Calculated properties

Task: estimate the HSE06 result for fluorine-site hydrogen (site 3 of 4) in Ba2WO3F4 [Cc, monoclinic] (1-in-16 replacement).
Answer: lattice constant a 11.55 Å, lattice constant b 9.479 Å, lattice constant c 7.191 Å, mean distance from the doped site to its 8 nearest neighbours 2.862 Å and change in volume per atom 0.119 %

Q: What does r²SCAN give for aluminum-site cadmium (next to 6 Al, 2 Pt and 6 Rh) in Rh5PtAl6 [C2/m, monoclinic] (1-in-18 replacement)?
A: The lattice constant a is 4.174 Å, the lattice constant b is 12.52 Å, the lattice constant c is 6.240 Å, the mean distance from the doped site to its 14 nearest neighbours is 2.829 Å and the change in volume per atom is 1.247 %.

Task: estimate the PBEsol result for Ir7Ni [Fm-3m, cubic].
Answer: lattice constant a 7.602 Å

Q: What does r²SCAN give for barium-site potassium (next to 4 Cl and 2 Si) in Ba4SiCl4 [C2/m, monoclinic] (1-in-12 replacement)?
A: The lattice constant a is 15.90 Å, the lattice constant b is 4.601 Å, the lattice constant c is 11.61 Å, the mean distance from the doped site to its 6 nearest neighbours is 3.402 Å and the change in volume per atom is -0.872 %.

Task: estimate the r²SCAN result for Y2SnTe4 [P-1, triclinic].
Answer: lattice constant a 4.412 Å, lattice constant b 7.640 Å and lattice constant c 8.555 Å

Task: estimate the r²SCAN result for indium-site cadmium in AgInSn [F-43m, cubic] (1-in-8 replacement).
Answer: lattice constant a 6.655 Å, mean distance from the doped site to its 4 nearest neighbours 2.886 Å and change in volume per atom -0.589 %

Task: estimate the r²SCAN result for gallium-site silicon (site 2 of 3) in In3Ga3As2Sb4 [Cm, monoclinic] (16.7% Si substitution).
Answer: lattice constant a 14.36 Å, lattice constant b 4.426 Å, lattice constant c 12.38 Å, mean distance from the doped site to its 4 nearest neighbours 2.517 Å and change in volume per atom 0.137 %

Q: What does PBEsol give for Mn substituting for Fe (next to 4 B, 5 Co and 6 Fe) in Fe5Co3B4 [Amm2] (1 in 15)?
A: The lattice constant a is 6.968 Å, the lattice constant b is 4.135 Å, the lattice constant c is 7.103 Å, the mean distance from the doped site to its 15 nearest neighbours is 2.444 Å and the change in volume per atom is -0.146 %.